DFT results

1. hydroxylated bixbyite Y2O3(111), with 3.1 bridging OH per nm², surface Y atom (bonded to 5 O, and to Cl of the adsorbate; 1.5 Å below the adsorbate-free surface's top heavy atom; one of 3 alike) beside the adsorbed product of the step O-H* + TiCl4 → O-TiCl3* + HCl, coverage 0.52 per nm²: r2SCAN+rVV10 (remark: the product may have lower forms) min. Y-O bond distance 2.24 Å, max. Y-O bond distance 2.30 Å, surface–adsorbate Y–Cl bond length 3.11 Å